Crystal, Symmetry, System, Theory, Remark, Result
Ta2AlC, P63/mmc, "neutral Al vacancy, removed Al referred to the pure element", r2SCAN+rVV10 on rescaled r2SCAN geometries, not checked against measurements, energy of formation 2.98 eV
w-AlN:Y with Y at 50% of cation sites, -, "stress-free, one quasi-random Al24Y24N48 cell, lowest unconstrained path found for polarization reversal in 48 formula units", r²SCAN, not checked against measurements, "energy barrier to polarisation reversal, ΔEb 29.1 meV per formula unit"
uncoated AlN(10-10) substrate, -, "ordered monolayer of the thiol C18H38S (R-SH → RS* + H*, R = octadecyl, H* on a surface anion), 4.32 molecules per nm², 2 per cell", rev-vdW-DF2, not checked against measurements, reaction energy per molecule relative to the uncoated surface and gas-phase molecules (negative = favorable) -4.40 eV; grafting energy per unit area from the vapour onto the ungrafted surface (negative = favourable) -19.0 eV/nm²
"InGaZnO4 (amorphous, low density, 4.75 g/cm³)", -, "In atom (bonded to 5 O at 2.04 to 2.24 Å), defect-free, quenched sample 8", r2SCAN with semicore states, "such values missed their lab check, which had only other elements; a learned potential made the glass", ¹¹⁵In quadrupole coupling C_Q (eQV_zz/h) -106 MHz